| formula | symmetry | case | theory | result |
|---|---|---|---|---|
| trigonal Hf3Ru3As2P | P3, No. 143 | silicon-on-arsenic substitution (next to 3 Hf and 6 Ru), 1 in every 6 substituted | PET-OMat-S (machine-learned potential) | substitution energy -0.88 eV |
| SnSi3C2Ge2 | Pmm2 | P substituting for Ge (2-fold site), under +3% of biaxial strain in the (001) plane (on the ordered crystal's own axes), 1 in 8 | PBEsol | density of states within about 0.4 eV of the Fermi level 0.237 states/eV per atom |